Simulation summary

With r2SCAN+U, we obtain for Cd2FeGeO4 (space group P1) a magnetization M of 0.00 Bohr magnetons per atom.
With r2SCAN+rVV10, we obtain for K3Mn2S4 (space group C2/c) a magnetization M of 0.00 Bohr magnetons per atom.
With r2SCAN+U+rVV10, we obtain for Ba2MnBr6 (space group P21/c) a magnetization M of 0.00 Bohr magnetons per atom.
Calculations on MnPd6Zn (space group P4/mmm) with DFT-r2SCAN yield a magnetization M of 0.00 Bohr magnetons per atom.